crystal & symmetry & method & DOS at EF [per eV per atom] \\
\hline
tungsten digermanide (WGe2) & I4/mmm & r²SCAN & 0.19 \\